Calculated properties

formula & space group & system & theory & remark & result \\
\hline
LaPdInGa$_2$ & I-4m2 & - & SevenNet-l3i5 (machine-learned potential) & - & Voigt–Reuss–Hill shear modulus 23.68 GPa; VRH Young's modulus 64.75 GPa; stiffness matrix element C11 105.1 GPa; stiffness matrix element C12 62.44 GPa; stiffness matrix element C13 68.93 GPa; stiffness matrix element C33 126.5 GPa \\
YCd$_2$SbO$_6$ & R3 & sheared by +0.75% between the [0001] and [11-20] axes & MACE-MPA-0 (machine-learned potential) & - & minimum optical phonon frequency ω$_{min}$ at the Γ point (imaginary modes negative) 80.27 cm⁻¹ \\
Co$_2$Al$_2$Si & P-3m1 & [0001] axis strained by +2%, remaining dimensions unchanged & HISS & - & calculated E$_{gap}$ 0.0 eV \\
ZnV$_4$GaC$_2$ & P-6m2 & - & r²SCAN & - & formation energy -0.5 eV atom⁻¹ \\
MgZn$_5$Te$_6$ & P3m1 & +0.8% biaxial strain parallel to (10-10) & GW (G0W0@PBEsol) & - & calculated E$_{gap}$ 2.1 eV \\
MgRh$_2$AgB & P4/mmm & - & HSE06 & without LO-TO splitting & highest-frequency Γ mode without LO–TO splitting 580 cm⁻¹ \\
NbNi$_2$Si$_2$ & I4/mmm & - & N12 & without LO-TO splitting & highest-frequency Γ mode without LO–TO splitting 543 cm⁻¹ \\
LaMn2O6 & P-31m & - & BEEF-vdW & - & net magnetic moment μ 0.6 μ_B/atom \\